First-principles data

SnSi2C3 (Imm2), sheet, 2 layers | rev-vdW-DF2 | average distance from each atom to its closest neighbor 1.837 Å | vertical distance between the top and bottom atoms 15.50 Å | mean interlayer d-spacing 9.677 Å
HfTiSi (001) surface (Cmcm), 8.6 Å slab | PBE | N(E) within ~0.2 eV of E$_F$ 1.255 states/eV per atom
FeNi$_6$In (P4/mmm) | MACE-MPA-0 (machine-learned potential) | elastic stiffness c44 105.8 GPa
CoNiB$_2$ (100) surface (C2/m), 7.2 Å slab | PBE | work function 5.05 eV
Ga4AlN5 (I-4) | PBEsol | lattice parameter a 7.074 Å | lattice parameter c 4.475 Å
PdNiGeSi (Pmm2) | MACE-MPA-0 (machine-learned potential) | volume per atom 13.8 Å³/atom
Ag$_2$CuAl$_9$ (P4/mmm), neutral missing Al atom (V$_\text{Al}$) (site 3 of 4), 24-atom simulation cell | r2SCAN | average outward displacement of the defect's nearest neighbors -0.058 Å | largest displacement of a host atom 0.227 Å
ordered AgAl$_{0.5}$In$_{0.5}$Cl$_4$ (P$\bar{1}$) | PET-OMat-S+D3(BJ) (machine-learned potential) | ΔH$_f$ -1.25 eV per atom
ordered InAl$_{0.5}$Ga$_{0.5}$O$_3$ (R3) | PBE0 (remark: doubtful: it includes the strain energy of another functional's geometry) | ΔE$_{mix}$ vs. R32 InAlO$_3$ and R32 InGaO$_3$ -1.331 meV per atom
SrZn$_2$Sb$_2$ (11$\bar{2}$0) surface (P$\bar{3}$m1), 9.0 Å slab | MACE-MPA-0 (machine-learned potential) | E$_{surf}$ 0.47 J m⁻²
MnAlO$_3$ (P$\bar{1}$), Zn-on-Mn substitution (Zn$_\text{Mn}$), substitution level 1/6 | r2SCAN | lattice parameter a 4.816 Å | b lattice parameter 4.900 Å | lattice parameter c 5.177 Å | mean dopant-site bond length (CN = 5) 2.063 Å | relative change in mean atomic volume -1.098 %
NbP (110) surface (I4$_1$md), 5.9 Å slab | vdW-DF-C09 | work function 3.83 eV
m-HfO$_2$ (001) surface, 13.2 Å slab | LDA (remark: doubtful: it includes the strain energy of another functional's geometry) | E$_{surf}$ 2.00 J m⁻²
In4AlP3Sb2 (R3m), (11-20) surface, 6.4 Å film | PBEsol | ionization energy 5.05 eV
GaTe, neutral missing Te atom (V$_\text{Te}$) in a sheet, +2.4% in-plane biaxial strain, 36-atom supercell | PBE | vertical distance between the top and bottom atoms 5.156 Å | average outward displacement of the defect's nearest neighbors -0.207 Å | largest displacement of a host atom 0.249 Å
ordered W$_{0.25}$Mo$_{0.75}$ (0001) surface (R$\bar{3}$m), 3.7 Å slab | LDA | work function 3.93 eV